Calculated properties

| Formula | Symmetry | Case | Method | Remark | Transition level above valence band (+1/-1) [eV] | Transition level below conduction band (+1/-1) [eV] |
|---|---|---|---|---|---|---|
| lithium orthoniobate (Li3NbO4) | P2/c | interstitial H (H_i) | HSE06 | further charges may be stable | 4.64 | 0.83 |